[DFT-r2SCAN] Ti₃Mo₃B₄ in Amm2, No. 38: colour CIELAB (L*) = 79, colour CIELAB (a*) = 0.00, colour CIELAB (b*) = 3, colour CIELAB (C*) = 3
[DFT-r2SCAN] Nb₂Co₆B in Fm3̄m, No. 225: colour CIELAB (L*) = 84, colour CIELAB (a*) = -1, colour CIELAB (b*) = -3, colour CIELAB (C*) = 3
[DFT-r2SCAN] MgZr2Pd2 in P4/mbm: colour CIELAB (L*) = 79, colour CIELAB (a*) = 0.00, colour CIELAB (b*) = 1, colour CIELAB (C*) = 1
[DFT-r2SCAN] CaPdSi₂ in Cmcm, No. 63: colour CIELAB (L*) = 68, colour CIELAB (a*) = 5, colour CIELAB (b*) = 4, colour CIELAB (C*) = 7
[DFT-r2SCAN] CaCu4ZnGa2 in R-3m: colour CIELAB (L*) = 89, colour CIELAB (a*) = -1, colour CIELAB (b*) = 22, colour CIELAB (C*) = 22
[DFT-r2SCAN] CaY2 in P-3m1: colour CIELAB (L*) = 79, colour CIELAB (a*) = -2, colour CIELAB (b*) = 5, colour CIELAB (C*) = 5
[DFT-r2SCAN] Sc3Pd3Ge2Si in P-62m: colour CIELAB (L*) = 72, colour CIELAB (a*) = 4, colour CIELAB (b*) = 3, colour CIELAB (C*) = 5
[DFT-r2SCAN] Y2CO in R-3m: colour CIELAB (L*) = 61, colour CIELAB (a*) = -1, colour CIELAB (b*) = 3, colour CIELAB (C*) = 3